## ordered Hf0.5Ti0.5N (space group R3m), Hf_Ti^× center, supercell size: 28 atoms
HSE03 results
density of states within about 0.4 eV of the Fermi level: 0.298 states/eV per atom

## Hf4Cu4Ge2Si2BiSb3 (space group Fmm2)
DFT (LDA) results
remark: doubtful: it includes the strain energy of another functional's geometry
energy of mixing from Hf2Cu2GeSiSb2 and Hf2Cu2GeSiBi2 in the P-4m2 structure: 2.014 meV/atom

## GeSi5 (space group Pmn21)
DFT-HSE06 results
calculated smallest direct gap: 1.180 eV

## SrRh4Ga6 (space group P-6m2), Va_Ga^× center (4-fold site), supercell size: 33 atoms
DFT-HSE06 results
density of states within about 0.4 eV of the Fermi level: 0.353 states/eV per atom